Calculated properties

Ga2S3 (No. 44), (100) slab, 3.6 Å film by LDA -> surface energy 0.52 J/m2
AlAg (No. 166), (11-20) slab, 8.8 Å film by PET-OMAD-S (machine-learned potential) -> surface energy 1.15 J/m2
Al2PdAg (No. 225), (110) slab, 4.4 Å film by PET-OMat-S (machine-learned potential) -> surface energy 0.75 J/m2
delta′-NbN, (11-20) slab, 7.4 Å film by PET-OMAD-S (machine-learned potential) -> surface energy 2.54 J/m2
CoMgO2 (No. 31), (100) slab, 9.8 Å film by PET-OMat-S (machine-learned potential) (remark: not the ground state) -> surface energy 1.12 J/m2
FeMn (No. 123), (110) slab, 6.9 Å film by PBE (remark: doubtful: it includes the strain energy of another functional's geometry) -> surface energy 3.33 J/m2
Ag2Pd (No. 71), (001) slab, 4.3 Å film by revPBE (remark: doubtful: it includes the strain energy of another functional's geometry) -> surface energy 0.81 J/m2
Ga2Al2As3Sb (R3m), (11-20) surface, 6.1 Å film by PBEsol -> surface energy 0.71 J/m2